- arsenopyrite-type RhSb₂(001) surface, 9.0 Å thick film: vdW-DF3-opt2 (remark: doubtful: it includes the strain energy of another functional's geometry) surface energy γ 1.06 J m⁻²
- CaLaPTe (R3m), (11-20) surface, 19.5 Å film: HSE12 E_vac − E_CBM 2.95 eV
- Cd₂Ir₄MgSi (No. 38): MACE-MPA-0 (machine-learned potential) (remark: doubtful: it relaxed to a cell whose proportions differ from the given one's by over 8%) Voigt–Reuss–Hill shear modulus 63.72 GPa, E_VRH 169.7 GPa, Γ-point frequency of the computational cell's topmost phonon branch 358.3 cm⁻¹, Poisson's ratio (Hill) 0.332, longitudinal sound velocity vl (polycrystalline) 4.255 km s⁻¹, vt (polycrystal) 2.135 km s⁻¹
- AlAs₃Ga₂(100) surface (No. 5), 12.0 Å thick film: PBEsol+D3 (remark: doubtful: it includes the strain energy of another functional's geometry) surface energy γ 0.98 J m⁻²
- AsBaCaCdP(100) surface (No. 36), 8.7 Å thick film: LDA (remark: doubtful: it includes the strain energy of another functional's geometry) surface energy γ 0.94 J m⁻²
- GaIn₃P₂Sb₂ (No. 1), Zn_Ga, 1/4 substitution: HSE06 (remark: doubtful: it includes the strain energy of another functional's geometry) ΔE_sub 0.46 eV
- La2Rh4AgAs3 (C222): LDA DOS within ~0.4 eV of EF 0.584 states/eV per atom
- PdPtSe₂Te₂(010) surface (No. 14), 13.0 Å thick film: r2SCAN mean distance to the closest neighbouring atom 2.578 angstrom, slab thickness between the outermost nuclei 11.44 angstrom, minimum interatomic distance 2.486 angstrom